{"compound": "model native CuO_x surface (Cu2O(100), 5.6 bridge-bonded OH per nm²) relative to an amorphous SiO2 surface (4.1 OH per nm²)", "system": "initial uptake of (benzene)(1,3-cyclohexadiene)ruthenium with no inhibitor, p_precursor = 10 Pa", "method": "transition-state theory on r2SCAN+rVV10 (no better than guessing on published processes)", "remark": "this method missed its lab check on sticking probabilities; first steps on ideal surfaces, not a film's selectivity; one patch of a glass that a learned potential made; the limits are for a further step that takes 1 s or no time; the slab has a lower form; this approach missed its lab check on selectivity; uptake on SiO2 may be too low; uptake on oxidised Cu is rough", "lower limit of log10 of the uptake rate on oxidised Cu over that on SiO2 at 150 °C": -9.3, "lower limit of log10 of the uptake rate on oxidised Cu over that on SiO2 at 250 °C": -7.4, "lower limit of log10 of the uptake rate on oxidised Cu over that on SiO2 at 350 °C": -6.0, "log10(r_ox-Cu/r_SiO2) upper bound (150 °C)": -6.7, "log10(r_ox-Cu/r_SiO2) upper bound (250 °C)": -2.6, "log10(r_ox-Cu/r_SiO2) upper bound (350 °C)": 0.3}